amorphous SiO<sub>2</sub> surface with 4.1 OH groups per nm², band of the bend of OH bonded to Si (mixed with the Si-O stretch of OH bonded to Si; one mode per cell) at the reacting site after the step O-H* + O-SiCl3* → (O)2SiCl2* + HCl (earlier: SiCl4 binds at O-H and loses Cl as HCl), 1.5 nm² cell | PBEsol (remark: such values missed their lab check in r2SCAN+rVV10; one small patch, and a learned potential made the glass; the product may have lower forms) | harmonic frequency ω 919 1/cm
surface-bound I2 on silicon-terminated tetragonal WSi<sub>2</sub>(112) | detailed balance with unit sticking on rev-vdW-DF2 (remark: this method missed its lab check on binding energies; some starts fell apart, so it may be short-lived) | log10 of the desorption rate constant in s⁻¹ at 200 °C 2.7 | log10 of the desorption rate constant in s⁻¹ at 300 °C 4.9 | log10 of the desorption rate constant in s⁻¹ at 400 °C 6.4
Cl adsorbed on Al-terminated NiAl(100) (CsCl structure, one adatom per cell), 131 Å² surface cell | PBEsol + Boltzmann transport (remark: the same calculation in r2SCAN missed its lab check on pure metals) | diffuse scattering fraction 1 - p (0 for specular scattering) 0.057 | (ρ − ρ<sub>bulk</sub>)·d per surface of a thick film 0.65 μΩ cm nm | diffuse scattering cross section per defect 4.4 Å² | added resistivity × thickness versus the clean surface, scaled to one defect per nm² 0.51 μΩ cm nm
bare Ru(0001) against SiOCH (modelled by methylated amorphous SiO<sub>2</sub> with 2.8 Si-CH<sub>3</sub> and 1.4 OH per nm²), initial uptake of (1-ethyl-1,4-cyclohexadiene)(ethylbenzene)ruthenium after the inhibitor bis(dimethylamino)dimethylsilane (100 Pa; a layer with a one-molecule gap in each cell wherever it stays, which leaves SiOCH with none), precursor at 10 Pa | transition-state theory on r2SCAN+rVV10 (no better than guessing on published processes) (remark: this method missed its lab check on sticking probabilities; first steps on ideal surfaces, not a film's selectivity; one patch of a glass that a learned potential made; the limits are for a further step that takes 1 s or no time; the slab may have a lower form; this approach missed its lab check on selectivity; uptake on Ru(0001) is rough; uptake on SiOCH may be too low) | lower limit of log10 of the uptake-rate ratio Ru(0001)/SiOCH at 150 °C 11.9 | lower limit of log10 of the uptake-rate ratio Ru(0001)/SiOCH at 250 °C 8.8 | lower limit of log10 of the uptake-rate ratio Ru(0001)/SiOCH at 350 °C 5.5 | upper bound of log_10(r_Ru(0001)/r_SiOCH), r = uptake rate, at 150 °C 14.0 | upper bound of log_10(r_Ru(0001)/r_SiOCH), r = uptake rate, at 250 °C 15.0 | upper bound of log_10(r_Ru(0001)/r_SiOCH), r = uptake rate, at 350 °C 14.9
OH-terminated amorphous Ta<sub>2</sub>O<sub>5</sub> (4.7 OH nm⁻²), reaction [C2H5O]* + MoO2Cl2 → Cl* + [C2H5O]MoO2Cl at a full inhibitor layer of ethanol (bound by EtOH + OH* → C2H5O* + H2O; 4.7 per nm²), less one molecule per cell,, 1.27 nm² cell | HSE06-D3(BJ)//r2SCAN+rVV10 (remark: not checked against measurements; in the adsorbed product the ligand only bridges to the surface; one patch of a glass that a learned potential made; the slab has a lower form) | energy change of reaction from isolated reactants to adsorbed products -0.85 eV
amorphous TiO2 with 4.1 OH per nm², reaction O-H* + HfCl4 → O-HfCl3* + HCl at a full inhibitor layer of ethanol (bound by EtOH + OH* → C2H5O* + H2O; 4.1 per nm²), less one molecule per cell,, 1.46 nm² cell, gas at 10 Pa | transition-state theory on HSE06-D3(BJ)//r2SCAN+rVV10 (remark: not checked against measurements; from a constrained structure, not a true saddle; one patch of a glass that a learned potential made; the products lie above the transition state; with estimated vibrations) | E<sub>a</sub>(from adsorbed state, 250 °C) in the Arrhenius rate law 0.78 eV | decadic logarithm of the rate coefficient in s⁻¹ for reaction out of the adsorbed state at 250 °C 5.6 | log10 of the reactive sticking probability at 250 °C 0.0
Ir(111)-(2×2) with 0.25 ML of O in fcc sites, O atom (bonded to C, and to Ir of the surface) of intact adsorbed acetone, coverage 0.98 per nm² | RPBE ΔSCF on r2SCAN+rVV10 geometries | O 1s XPS peak position on a Fermi-referenced binding-energy scale calibrated with one measured line 531.87 eV
appearance of Cu⁺ from gas-phase CuF under electron impact (co-products: F + 2 e⁻) | CCSD(T)//ωB97X-D3(BJ) (remark: not checked against measurements) | thermochemical threshold E<sub>th</sub>(0 K) 11.99 eV
2H-MoS<sub>2</sub>, Ag interstitial | r2SCAN+rVV10 | Ag–S nearest-neighbour bond length for charge +1 2.52 Å
an O vacancy with added S near the interface of amorphous Al2O3 on bixbyite In2O3(001), 0.1 Å into the amorphous Al2O3 from interface 1 | HSE06 (remark: one site in one model; a metastable level; this method missed its lab check) | ε(+2/+1) above E<sub>V</sub> of bixbyite In<sub>2</sub>O<sub>3</sub> 2.38 eV | ε(+1/0) above E<sub>V</sub> of bixbyite In<sub>2</sub>O<sub>3</sub> 1.36 eV
(CH3)2NNH2 on Rh(111) | rev-vdW-DF2 | change in zero-point energy upon adsorption 0.06 eV | sum of net atomic Bader charges over the adsorbate 0.26 e | ΔΦ<sub>ads</sub> at an area of 1.01 nm² per adsorbate -1.71 eV | ω<sub>max</sub> of the adsorbate (harmonic) 3374 1/cm
H-terminated Si(100)-(2×1), one H per surface dimer atom, reaction MoCl5 → MoCl4* + Cl* (opening one of the surface's Si-Si bonds), 1.18 nm² cell, gas at 10 Pa | transition-state theory on rev-vdW-DF2//r2SCAN+rVV10 (remark: this method missed its lab check on sticking probabilities; a lower path may exist; with estimated vibrations) | decadic logarithm of the rate coefficient in s⁻¹ for reaction out of the adsorbed state at 250 °C 0.3
isolated neutral P–Hg diatomic system, lowest electronic state found, head-on collision, by centre-of-mass energy | scalar-relativistic PBE0 (remark: not checked against measurements) | minimum interatomic separation R<sub>min</sub> in a collision at 1 eV 2.076 Å | minimum interatomic separation R<sub>min</sub> in a collision at 3 eV 1.854 Å | minimum interatomic separation R<sub>min</sub> in a collision at 10 eV 1.600 Å | minimum interatomic separation R<sub>min</sub> in a collision at 30 eV 1.348 Å | minimum interatomic separation R<sub>min</sub> in a collision at 100 eV 1.070 Å | minimum interatomic separation R<sub>min</sub> in a collision at 300 eV 0.836 Å
low-density amorphous structure of InGaZnO<sub>4</sub> at 5.53 grams per cubic centimetre, Zn atom (bonded to 4 O at 1.94 to 2.16 Å), defect-free, quenched sample 4 | r2SCAN with semicore states (remark: such values missed their lab check; a learned potential made the glass) | ⁶⁷Zn quadrupolar coupling constant C_Q -22.7 MHz
free-standing (011) slab of polar orthorhombic (Pca21) HfO<sub>2</sub> with 8 cation layers, polar axis c, 1×2 cell, with 1 × (O²⁻ added on the positive face and O²⁻ taken off on the negative face) per 74 Å² cell | r2SCAN+rVV10 (remark: the same calculation in HSE06 missed its lab check; the k-mesh can miss a band edge) | E<sub>vac</sub> − E<sub>VBM</sub>(bulk) at the positive polar surface 6.43 eV | depth of the bulk valence band maximum below the vacuum level of the negative polar face 6.65 eV
adsorbate-free cubic-phase TaN(100) with structural distortion, C atom (bonded to H and 2 C, and to Ta of the surface) of intact adsorbed hexafluoroacetylacetone (enol), coverage 0.65 per nm² | r2SCAN ΔSCF on r2SCAN+rVV10 geometries (remark: its lab check passed, but had no case like this; the thin slab distorts; the surface is metastable, as it has a lower form; the slab is probably too thin, so it may be 0.4 eV off) | C 1s XPS peak position on a Fermi-referenced binding-energy scale calibrated with one measured line 284.95 eV
Si-terminated NiSi<sub>2</sub>(111) surface with one Si atom at 1.4 Å depth replaced by C, C relaxes off the site | rev-vdW-DF2 (remark: this method missed its lab check on pure metals; metastable, as a structure with a displaced host atom lies lower; reference state: a whole plane shifted sideways, so it may depend on the slab's size) | ΔE<sub>seg</sub> (this site minus the equivalent site at 4.6 Å depth) -0.12 eV
gas-phase reaction AlH2(CH3) → AlH + CH4 | RPBE//PBE0-D3(BJ) (remark: the same calculation in ωB97M-V missed its lab check on main-group barriers) | ΔH‡(298 K), single step 267.9 kJ mol⁻¹
In<sub>2</sub>O<sub>3</sub> (amorphous), In atom (bonded to 5 O at 2.02 to 2.23 Å), defect-free, quenched sample 4 | LAK on r2SCAN geometries (remark: such values missed their lab check, which had only other elements; a learned potential made the glass) | C_Q (e²qQ/h) of ¹¹⁵In -236 MHz
amorphous Si<sub>3</sub>N<sub>4</sub> with surface densities of 4.3 NH<sub>2</sub> and 4.3 NH per nm², bis(ethylcyclopentadienyl)ruthenium adsorbed on a full inhibitor layer of butylamine (bound by BuNH2 → C4H11N*; 1.7 per nm²), 1.16 nm² cell | r2SCAN+rVV10 (remark: not checked against measurements; one patch of a glass that a learned potential made; the reference layer relaxed to a lower form; the slab has a lower form) | molecular ΔE<sub>ads</sub> (negative for binding) -1.11 eV
self-trapped holes (a peroxide at charge +2) in amorphous In-Ga-Zn oxide (In:Ga:Zn = 2:1:1), charge +2, as a peroxide ion, with O bonded to Zn at 1.89 Å, Zn at 2.13 Å, and O bonded to Ga at 1.90 Å, In at 2.25 Å | r2SCAN (remark: a learned potential made the glass; the holes would rather be in the valence band) | r(O–O) 1.507 Å | harmonic frequency of the defect's highest localized mode with the host clamped 825 1/cm | average Bader charge of those O atoms -0.72 e
clean Cu(111), ordered monolayer of the carboxylic acid C5H10O2 (R-COOH → RCOO* + ½ H2, R = butyl), 5.21 molecules per nm², 2 per cell | r2SCAN+rVV10 on rev-vdW-DF2 geometries (remark: this kind of calculation missed its lab check; such changes were mostly too negative) | coating-induced work function change -1.11 eV
clean Si(001)-2×1, with one Sn atom in the nearest like top site that isn't bonded to the site, reaction AsH3(g) → AsH2* + H* (dissociative adsorption) at the two atoms of one dimer (bare Si and bare Si), 2.36 nm² cell | r2SCAN+rVV10 (remark: not checked against measurements) | energy of the product relative to the separated reactants -2.46 eV
RhAl (Pm-3m), free-standing 1.05 nm thick (110) film, 5 atomic layers, with 8 O atoms/nm² adsorbed in an ordered layer on the top face | r2SCAN (remark: this method missed its lab check on elements' work functions) | work function Φ averaged over both faces 5.42 eV